PBEsol predicts that Ba3CrO6 in R-3 has a magnetization M of 0.0 Bohr magnetons per atom.
an optimally tuned hybrid (PBE-based, with a spin-orbit correction) gives RbLaS4 in P4/nbm a computed difference between the minimum direct gap and the fundamental gap with the optimally tuned hybrid functional of 0.47 eV.
HSE06 gives Ca2SnO4 in Pbam a computed smallest direct band-gap energy E_g,dir of 4.56 eV and a computed E_g (with SOC) of 4.49 eV. In experiments on it, the band gap is 5.05 eV.
HSE06 gives LaCuTeS in P21/c a computed smallest direct band-gap energy E_g,dir of 1.06 eV and a computed E_g (with SOC) of 0.86 eV.
r2SCAN predicts that Ruddlesden-Popper Sr3Mn2O7 has a theoretical density of 5.59 g/cm³ and a cohesive energy of 5.35 eV per atom.
r2SCAN+rVV10 predicts that Pb3GeTe4 in P4/mmm has a computed electronic band gap of 0.7 eV.
r2SCAN+rVV10 gives the (10-14) surface of NaInO2 in R-3m a CBM depth below vacuum (semi-local functional) of 2.85 eV and an IE (semilocal DFT) of 5.54 eV.
r2SCAN gives La2ZrO5 in Pnma a V/N of 17 Å³ per atom.
r2SCAN predicts that LaZrIr in P4/nmm has a shear modulus of 19 GPa and a modulus of elasticity of 55 GPa.
r2SCAN gives the (110) surface of Mg2HgSe3 in Cmc21 an E_vac − E_VBM of 6.3 eV.
r2SCAN predicts that SrAuSn3 in I4mm has a computed electronic band gap of 0.0 eV.
HSE06 predicts that Na3Mg2F7 in I4/mmm has a computed electronic band gap of 8.3 eV.
r2SCAN gives CdGa2SnO6 in R3 a ΔE_f of -1.8 eV per atom.
LDA against the same mixture relaxed again gives CaPd2As2 in I4/mmm (compare: mixture) a ΔE_LDA vs. competing-phase mixture of 12 meV/atom.
r2SCAN predicts that neutral V_S in monoclinic NaSbS2 has a ΔM_tot per vacancy of 0.00 μ_B.
r2SCAN gives a (100)-oriented Ca2GeO4 surface in Fd-3m an E_vac − E_VBM of 6.0 eV.
r2SCAN predicts that Na2ZrTeO6 in R-3 has a ΔE_f of -2.2 eV per atom.
band alignment in G0W0 (on r2SCAN's bands) predicts that a (10-1)-oriented pseudowollastonite-type SrSiO3 surface (against: Si) has a conduction band discontinuity ΔE_c relative to Si from one-shot GW of 3.29 eV, a valence band barrier ΔE_v for holes from Si calculated with one-shot GW of 3.24 eV and a minimum band offset relative to Si (G0W0) of 3.24 eV.
r2SCAN gives the (210) surface of Ga4SnO7 in Pmn21 a surface energy σ of 0.8 J m⁻².
derived from HSE06, and from the study of doping limits (r2SCAN, against HSE06's band edges) predicts that Ca3Ga2P4 in C2/c has a width of the Fermi-level window between the doping limits of 1.77 eV.
r2SCAN gives Zr3Pt4Sb4 in I-42m a ΔE_f of -1.0 eV per atom.
r2SCAN gives rhombohedral PrAlO3 (remark: 4f levels left out) a computed electronic band gap of 4.5 eV.
r2SCAN predicts that Ti2Ta4Al7 in R-3m has a V/N of 16 Å³ per atom.
r2SCAN+rVV10 predicts that Hf3Ge2 in P4/mbm has a magnetization M of 0.0 Bohr magnetons per atom.
r2SCAN gives Dy at infinite dilution in Hf6N5 in C2/m a Hf-site substitutional solution enthalpy of Dy of -0.40 eV, a Hf-site substitutional solution enthalpy of Dy at solute saturation of 0.33 eV and a relaxation volume of Dy on the Hf site of 4.9 Å³.
r2SCAN gives WAlB in Cmcm a magnetization M of 0.0 Bohr magnetons per atom.
r2SCAN predicts that PbZrO4 in P2_1 has a theoretical density of 7.87 g/cm³, a ΔE vs. competing phases of 29 meV/atom and a cohesive energy of 5.61 eV per atom.
the study of a defect (r2SCAN, against HSE06's band edges) predicts that Bi_Se in TeSeO4 in Ima2 has a ΔE_f of the defect at midgap under optimal growth conditions for its formation of 0.84 eV.
r2SCAN predicts that La3AsS6 in Cmc2_1 has a computed electronic band gap of 2.2 eV.
r2SCAN gives the (001) surface of ScTaO4 in C2/m an E_vac − E_VBM of 7.0 eV.
HSE06 gives CuInSnSe4 in I-4 a magnetization M of 0.0 Bohr magnetons per atom.
r2SCAN+rVV10 predicts that Sc5Bi4As in I4/mmm has a theoretical density of 7.39 g/cm³, a cohesive energy of 4.40 eV per atom and a DOS at E_F of 0.16 per eV per atom.